LDA predicts that antimony on the nickel site (Sb(Ni)) (site 2 of 2) in rhombohedral CaNi4O8 (R-3m, #166) (1 out of 8) (remark: doubtful: it includes the strain energy of another functional's geometry) has an energy of substitution of -1.32 eV.
HSE06 predicts that cadmium on the zinc site (Cd(Zn)) (next to 12 Ni, 1 Zn and 3 Zr) in trigonal ZrNi8Zn3 (P3m1, #156) (1 out of 9) has an energy of substitution of 0.30 eV.
r2SCAN predicts that Sn substituting for Zr (next to 3 C and 3 N) in Zr2TiCN2 (P3m1) (1 in 8) has an energy of substitution of 6.14 eV.
SevenNet-l3i5 (machine-learned potential) gives nickel on the ruthenium site (Ni(Ru)) in tetragonal CrRuIr6 (P4/mmm, #123) (1 out of 4) an energy of substitution of 0.17 eV.